DFT results

[GGA-PBEsol] NaLiCa2Tl2Sn2 [P-4m2]: energy of mixing from NaCaTlSn and LiCaTlSn in the F-43m structure = 1.145 meV/atom